crystal; symmetry; case; functional; cell volume per atom [Å³/atom]
NiIrCl5; C2/m; -; r2SCAN+U+rVV10; 21
tetragonal GaZnCo₂; #139; -; r²SCAN; 12
ScTi4Cu8Zn3; Pm-3m; -; GGA-PBEsol; 14
triclinic LaClO₆S; #2; spin polarisation off; r2SCAN+rVV10; 14